rhombohedral LaNa$_3$Cl$_6$ (space group R$\bar{3}$, no. 148), neutral V$_{\mathrm{Na}}$ center (site 1 of 2), supercell size: 30 atoms by N12 -> total spin magnetic moment of the cell 1 Bohr magnetons, max. atomic spin moment m$_s$ 0.122 Bohr magnetons